| compound | system | theory | nearest-neighbour distance dNN of Ti (neighbour: As), charge +1 [Å] | displacement of Ti from the lattice site in charge state +1 [Å] | nearest-neighbour distance dNN of Ti (neighbour: As), charge -1 [Å] | displacement of Ti from the lattice site in charge state -1 [Å] |
|---|---|---|---|---|---|---|
| luzonite-type Ga0.75Al0.25As | Ti dopant on a Ga site, atomically ordered alloy | DD-RSH-CAM | 2.46 | 0.02 | 2.56 | 0.01 |